First-principles data

With GGA-PBEsol, we obtain for the (100) surface of Ag2Al (C2/m) (14.8 Å film) a DOS near E_F (about ±0.2 eV) of 0.286 states/eV per atom.
Calculations on the Nb-Fe compound Nb5Fe (Cmmm) with MS-B86bl yield a DOS near E_F (about ±0.2 eV) of 0.850 states/eV per atom, a spin polarization ratio near the Fermi energy of 5.82 % and a maximum local spin moment of 1.205 Bohr magnetons.
With DFT-LDA, we obtain for the (010) surface of Ga5Ge (Cmmm) (11.9 Å film) (remark: doubtful) a DOS near E_F (about ±0.2 eV) of 0.404 states/eV per atom.
Calculations on the (110) face of Sc-Ag-Zn compound ScAgZn2 (F-43m) (9.0 Å thin film) with HSE03 yield a DOS near E_F (about ±0.2 eV) of 0.383 states/eV per atom.
Calculations on the (10-10) face of D019 Ir3Mo (9.5 Å thin film) with HSE yield a DOS near E_F (about ±0.2 eV) of 0.460 states/eV per atom.
With HSE, we obtain for the Zr-Mo compound Zr5Mo (P4/mmm) a DOS near E_F (about ±0.2 eV) of 1.198 states/eV per atom.
Calculations on the (11-20) face of yttrium palladium selenide Y2PdSe (R-3m) (7.9 Å thin film) with WC yield a DOS near E_F (about ±0.2 eV) of 0.412 states/eV per atom.
With HSE12s, we obtain for a sheet of ZrTe2 (P63mc) (1 layer) a DOS near E_F (about ±0.2 eV) of 0.162 states/eV per atom.